Calculated properties

- bare amorphous InGaZnO4, surface Zn atom (bonded to 3 O, and to N of the adsorbate; 1.6 Å below the adsorbate-free surface's top heavy atom) beside reacted trisilylamine (split into H8NSi3 (on O and Zn) and H (on Ga)), coverage 0.86 per nm²: PBEsol ΔSCF on r2SCAN+rVV10 geometries (remark: its lab check passed, but had no case like this; one small patch, and a learned potential made the glass; its calibration, in a metal, may not carry over; other products may be lower) Zn 2p3/2 core-level binding energy (CLBE, from the surface's pre-adsorption vacuum level, aligned to one measured peak) 1027.31 eV
- unpassivated a-Al2O3 slab without adsorbates, reaction MoOCl4 → MoOCl3* + Cl*, surface cell area 1.11 nm²: HSE06-D3(BJ)//r2SCAN+rVV10 (remark: r2SCAN+rVV10 missed its lab check on barriers; one patch of a glass that a learned potential made) apparent activation energy relative to the separated reactants -1.30 eV
- gaseous RuCl2(NH2), name: amidodichlororuthenium: PBE0-D3(BJ)//ωB97X-D3(BJ) (remark: not checked against measurements) ionization energy without geometry relaxation 8.59 eV, adiabatic ionisation energy 8.48 eV, vertical electron affinity 1.75 eV, EA_ad 2.43 eV, VDE (anion) 2.77 eV
- NiAl (Pm-3m), Pd substituting for Al at the (112) antiphase boundary, 1/2[11-1] translation across the fault plane: PBEsol on r2SCAN geometries (remark: not checked against measurements) ΔE_seg (site adjacent to the fault plane, nearest position, negative = segregation favored) -0.665 eV
- amorphous phase of In-Ga-Zn-O with 5:1:3 cation stoichiometry, O atom (bonded to 2 In and 2 Zn; 3.13 Å from the defect) at interstitial H (charge -1; as H on metal; nearest metals Zn at 1.7 Å, Zn at 1.8 Å, Zn at 1.9 Å, In at 3.3 Å and In at 3.3 Å): LAK on r2SCAN geometries (remark: such values missed their lab check; a learned potential made the glass; usually not the lowest form at this charge) ¹⁷O quadrupolar coupling constant C_Q -1.99 MHz
- clean W(110), tetrakis(dimethylamido)zirconium adsorbed on a full inhibitor layer of aniline (bound by aniline → C6H6N* + ½ H2; 2.0 per nm²), surface cell area 1.48 nm²: transition-state theory on rev-vdW-DF2//r2SCAN+rVV10 (remark: not checked against measurements; its electronic state is in doubt; with estimated vibrations) Arrhenius activation energy of molecular desorption at 250 °C 0.74 eV, log10(k_des/s⁻¹) for molecular desorption at 150 °C 10.1, log10(k_des/s⁻¹) for molecular desorption at 250 °C 11.8, log10(k_des/s⁻¹) for molecular desorption at 350 °C 13.0
- hydroxylated m-HfO2(-111) slab with 2.3 singly coordinated and 2.3 bridge-bonded OH groups per nm² of surface, Si atom (in Cl5Si2; bonded to 3 Cl and Si, and to O of the surface) of reacted Si2Cl6 (split into Cl5Si2 (on Hf and O) and Cl (on Hf)), areal coverage of 0.76 per square nanometer: PBEsol ΔSCF on r2SCAN+rVV10 geometries (remark: its lab check passed, but had no case like this; other products may be lower) Si 2p3/2 core-level binding energy (CLBE, from the surface's pre-adsorption vacuum level, aligned to one measured peak) 107.40 eV
- TiO2 in the anatase structure with Ti-site substitution of 1 Zr per 8 f.u., stress-free, space group P-42m, the ideal anatase cell's axes a ≤ b, single domain at 0 K and fixed strain: r2SCAN+rVV10 with PBEsol's Born charges and ε∞ (remark: this method missed its lab check) εr along b between E = −1 and +1 MV/cm 72.0, P_ind along b at 1 MV/cm 6.29 μC cm⁻², energy storage density at 1 MV/cm along b 3.00 J/cm³
- gas-phase dissociation Hf(OMe)4(AsH3) → Hf(OMe)3(AsH3) + OCH3: ωB97M-V//ωB97X-D3(BJ) (remark: not checked against measurements) ΔE_diss(0 K) 5.08 eV
- Si2N2O (Cmc2_1), (O_N–C_N) defect complex, charge +1, C1 symmetry, atom: the defect's C, with 3 Si as neighbours: DFT-r2SCAN ωE (stiffest axis, all other atoms clamped) 947 cm⁻¹, middle principal Einstein frequency of the atom with the rest of the lattice held fixed 875 cm⁻¹, Einstein-oscillator wavenumber ν̃_E for one atom vibrating along its axis of smallest force constant in an otherwise rigid lattice 438 cm⁻¹
- β-SiC, Te_C, charge state +2, free-carrier scattering neglected: r2SCAN + T-matrix and Boltzmann transport (remark: this method missed its lab check on dopants that give free carriers; the defect's scattering is probably a little low; may not be converged in the phonon mesh) phononic thermal conductivity at 300 K with 1 × 10¹⁷ defects per cubic centimeter 499 W/mK, lattice thermal conductivity at 300 K for a defect concentration of 1 × 10¹⁸ cm⁻³ 467 W/mK, κph (T = 300 K, n_def = 1 × 10¹⁹ cm⁻³) 363 W/mK, lattice heat conductivity for 1 × 10²⁰ defects per cubic centimetre at 300 K 177 W/mK
- cubic Y2O3, (Vac_Y–N_O) defect complex, most stable configuration of each charge state: DFT-HSE06 (remark: not checked against measurements) hydrostatic strain-induced shift in formation energy for charge state q = +2 at ΔV/V = -1.5%, with EF at the valence band maximum 43 meV, hydrostatic strain-induced shift in formation energy for charge state q = +2 at ΔV/V = +1.5%, with EF at the valence band maximum -67 meV, formation energy relative to the unstrained crystal at -2% biaxial strain in the (001) plane, most stable orientation, defect charge +2, Fermi energy at the valence band edge 22 meV, formation energy relative to the unstrained crystal at +2% biaxial strain in the (001) plane, most stable orientation, defect charge +2, Fermi energy at the valence band edge -71 meV, formation energy at -1% strain under [110] uniaxial stress relative to the unstrained crystal, charge state +2, energetically most favourable orientation, Fermi level at the valence band maximum -24 meV, formation energy at +1% strain under [110] uniaxial stress relative to the unstrained crystal, charge state +2, energetically most favourable orientation, Fermi level at the valence band maximum -36 meV